- Ta3V8Al (space group R3m): r²SCAN real dielectric function ε_1(633 nm) 3.3, imaginary permittivity ε″ at 633 nm 31
- Tb4HfAl15 (space group R-3m): r²SCAN real dielectric function ε_1(633 nm) 1.1, imaginary permittivity ε″ at 633 nm 26
- Mg3PdZn2 (space group P4/mmm): r²SCAN real dielectric function ε_1(633 nm) -28, imaginary permittivity ε″ at 633 nm 13
- CaRu2Si2 (space group Fddd): r²SCAN real dielectric function ε_1(633 nm) 3.0, imaginary permittivity ε″ at 633 nm 13
- YHfZr2P4 (space group P2/m): r²SCAN real dielectric function ε_1(633 nm) 1.6, imaginary permittivity ε″ at 633 nm 8.0
- Sc3Ru3AlGe2 (space group P-62m): r²SCAN real dielectric function ε_1(633 nm) 7.3, imaginary permittivity ε″ at 633 nm 20
- Ti2Ge (space group P-62m): r²SCAN real dielectric function ε_1(633 nm) -4.7, imaginary permittivity ε″ at 633 nm 16
- BaPdGe2 (space group R-3m): r²SCAN real dielectric function ε_1(633 nm) 0.48, imaginary permittivity ε″ at 633 nm 12
- BaCo2Ga9 (space group P6/mmm): r²SCAN real dielectric function ε_1(633 nm) -2.0, imaginary permittivity ε″ at 633 nm 36
- BaN (space group C2/m): r2SCAN+rVV10 real dielectric function ε_1(633 nm) 1.2, imaginary permittivity ε″ at 633 nm 3.2
- La5RuSn3 (space group P6_3/mcm): r²SCAN real dielectric function ε_1(633 nm) 3.5, imaginary permittivity ε″ at 633 nm 18
- HfCu2 (space group P6/mmm): r²SCAN real dielectric function ε_1(633 nm) -13, imaginary permittivity ε″ at 633 nm 26